| Crystal | Theory | Remark | Result |
|---|---|---|---|
| ring fragment cyclo[C(C(C)(CH2))CCC(CH3)(O)CHCH] adsorbed on the Ru(10-11) facet | rev-vdW-DF2 | - | sum of net atomic Bader charges over the adsorbate -1.96 e; adsorption-induced work function shift Δφ for a surface area of 1.59 nm² per adsorbate -0.50 eV; maximum harmonic vibrational wavenumber of the adsorbate 3025 cm-1 |
| Al(CH3)3F on Mo(111) | rev-vdW-DF2 | some starts fell apart, so it may be short-lived | sum of net atomic Bader charges over the adsorbate -0.72 e; adsorption-induced work function shift Δφ for a surface area of 1.2 nm² per adsorbate 0.07 eV; maximum harmonic vibrational wavenumber of the adsorbate 3008 cm-1 |